First-principles data

Q: What does PBEsol give for Ca3 O1 Sn1 [P4/mmm]?
A: The E$_{form}$ is -1.71 eV per atom.

Q: What does HSE06+D3(BJ) give for Hf2 S5 Ta1 Te1 [Cm] (remark: doubtful: it includes the strain energy of another functional's geometry)?
A: The E$_{form}$ is -1.47 eV per atom.

Q: What does r2SCAN+rVV10 give for Fe2 Ni4 Pt1 [Cm] (remark: doubtful: it includes the strain energy of another functional's geometry)?
A: The E$_{form}$ is -0.11 eV per atom.

Task: estimate the HSE06 result for ordered Sr$_{0.75}$Ca$_{0.25}$S [P4/mmm].
Answer: E$_{form}$ -2.32 eV per atom

Q: What does OFR2 give for LaIrRhAs2 [P4/nmm] (remark: doubtful: it includes the strain energy of another functional's geometry)?
A: The E$_{form}$ is -0.95 eV per atom.

Task: estimate the MS2 result for Mo1 O12 Ru1 Sr4 Ti2 [I4/mmm] (remark: doubtful: it includes the strain energy of another functional's geometry).
Answer: E$_{form}$ -2.86 eV per atom

Q: What does PET-OMat-S (machine-learned potential) give for Al3 Ge2 Mg3 Pd1 [P-62m]?
A: The E$_{form}$ is -0.35 eV per atom.

Task: estimate the vdW-DF3-opt2 result for Se5 V2 [Pmmn] (remark: doubtful: it includes the strain energy of another functional's geometry).
Answer: E$_{form}$ -0.29 eV per atom

Task: estimate the rMS-RPBEl result for Mo2 Ru1 Ti2 [I4/mmm] (remark: doubtful: it includes the strain energy of another functional's geometry).
Answer: E$_{form}$ -0.44 eV per atom

Task: estimate the r2SCAN result for Li3 O4 U1 [I4/mmm] (remark: doubtful: it includes the strain energy of another functional's geometry).
Answer: E$_{form}$ -2.90 eV per atom

Task: estimate the PET-MAD-S 1.6 (machine-learned potential) result for As1 Bi3 S3 [P2$_{1}$/m].
Answer: E$_{form}$ -0.28 eV per atom

Task: estimate the PET-MAD-S 1.6 (machine-learned potential) result for Ag1 Au3 Bi2 In2 Sn2 [P3m1].
Answer: E$_{form}$ -0.01 eV per atom

Task: estimate the PBEsol result for MoPd3Se8 [R-3].
Answer: E$_{form}$ -0.32 eV per atom

Task: estimate the HSE06 result for Ti3VO8 [Immm] (remark: doubtful: it includes the strain energy of another functional's geometry).
Answer: E$_{form}$ -3.07 eV per atom

Task: estimate the PET-OMat-S (machine-learned potential) result for Ge1 Ni9 Pb2 [P-3m1].
Answer: E$_{form}$ 0.03 eV per atom

Q: What does HSE06 give for As1 Co1 S1 [P2$_{1}$3]?
A: The E$_{form}$ is -0.50 eV per atom.

Q: What does r2SCAN give for Cd1 Cu2 O4 Si1 [Pmn2$_{1}$]?
A: The E$_{form}$ is -1.55 eV per atom.

Q: What does OFR2 give for Al1 Cu2 Y3 [P4/mmm] (remark: doubtful: it includes the strain energy of another functional's geometry)?
A: The E$_{form}$ is -0.30 eV per atom.

Q: What does SevenNet-0 (machine-learned potential) give for Sr2AgCuO4 [P4/mmm]?
A: The E$_{form}$ is -1.64 eV per atom.

Q: What does PBEsol give for N2 Nb2 Ta1 V1 Zr2 [I4mm]?
A: The E$_{form}$ is -0.94 eV per atom.

Q: What does rev-vdW-DF2 give for Co1 Ir1 [R3m] (remark: not the ground state; doubtful: it includes the strain energy of another functional's geometry)?
A: The E$_{form}$ is 0.07 eV per atom.

Task: estimate the PBEsol result for ordered HfTa$_{2}$Si$_{0.5}$Ge$_{1.5}$ [Amm2].
Answer: E$_{form}$ -0.55 eV per atom

Task: estimate the PET-OMat-S+D3(BJ) (machine-learned potential) result for a 2D sheet of Hf2 S5 Se1 Sn1 [Cm] (1 layer).
Answer: E$_{form}$ -1.15 eV per atom

Task: estimate the rev-vdW-DF2 result for a sheet of Sn2SSe [Pmc21] (1 layer).
Answer: E$_{form}$ -0.39 eV per atom

Q: What does rev-vdW-DF2 give for As1 Sb3 Te3 [Pm]?
A: The E$_{form}$ is -0.06 eV per atom.

Task: estimate the r2SCAN result for C1 Fe2 Sn2 Y2 [C2/m].
Answer: E$_{form}$ -0.33 eV per atom

Q: What does HSE06 give for Co1 Ge1 Sn1 [F-43m] (remark: doubtful: it includes the strain energy of another functional's geometry)?
A: The E$_{form}$ is 0.14 eV per atom.

Task: estimate the OFR2 result for Co1 Ru3 Ta2 [R-3m] (remark: doubtful: it includes the strain energy of another functional's geometry).
Answer: E$_{form}$ -0.09 eV per atom

Task: estimate the LDA result for ordered Na$_{0.5}$Li$_{0.5}$BeP [P-3m1] (remark: doubtful: it includes the strain energy of another functional's geometry).
Answer: E$_{form}$ -0.52 eV per atom

Task: estimate the PET-OMat-S (machine-learned potential) result for ordered TiBr$_{2}$I$_{0.5}$Cl$_{0.5}$ [Pm] (remark: doubtful: it includes the strain energy of another functional's geometry).
Answer: E$_{form}$ -1.39 eV per atom

Task: estimate the PBEsol result for Rh2 Ta3 V3 [R32].
Answer: E$_{form}$ -0.31 eV per atom

Task: estimate the rVV10 result for C1 Nb1 Se2 Ta1 [Cm].
Answer: E$_{form}$ -0.75 eV per atom